First-principles data

r2SCAN predicts that the carbon-vacancy pair (C$_\text{i}$–V$_\text{Al}$) in Al-Ta compound Al$_{3}$Ta (I4/mmm, no. 139) (vacant Al 2b site, D0_22 (TiAl3-type) lattice) (remark: not checked against measurements) has a defect formation energy relative to the lowest-energy C site at the Al-rich limit where a native defect becomes spontaneous of 0.98 eV, a defect formation energy relative to the lowest-energy C site at the Ta-rich limit where a native defect becomes spontaneous of 0.15 eV and an E$_{f}$ − E$_{f}$,min for C sites at mid-range chemical potentials of 0.57 eV.
r2SCAN gives interstitial C in PdSi (Pnma) (remark: not checked against measurements; a lower pair with a displaced host atom isn't counted) a defect formation energy relative to the lowest-energy C site at the Pd-rich limit where a native defect becomes spontaneous of 0.18 eV.